Calculated properties

We ran vdW-DF3-opt1 on CdZrF6 (cadmium hexafluorozirconate) (Fm-3m) and found that its computed band gap is 5.87 eV. We ran DFT-PBEsol on BePb3STe3 (R3m) (remark: without LO-TO splitting) and found that its highest zone-center phonon frequency is 574 cm-1.